Simulation summary

Task: estimate the DFT-r2SCAN result for O vacancy with added S near the amorphous HfO2/amorphous InGa3Zn2O8 interface (0.7 Å into the a-InGa3Zn2O8 from interface 1) (remark: one site in one model; one charge is only metastable; the glass itself may hold the carrier; includes a wider rearrangement of the stack; an unsure charge correction; the same calculation in HSE06 missed its lab check).
Answer: transition level above valence band of amorphous InGa3Zn2O8 (+6/+5) 2.43 eV

Q: What does DFT-HSE06 give for near-interface N_O in an a-Al2O3/a-InGa3Zn2O8 stack (0.2 Å into the a-InGa3Zn2O8 from interface 1) (remark: one site in one model; the glass itself may hold the carrier; includes a wider rearrangement of the stack; this method missed its lab check)?
A: The transition level above valence band of amorphous InGa3Zn2O8 (+2/0) is 2.30 eV.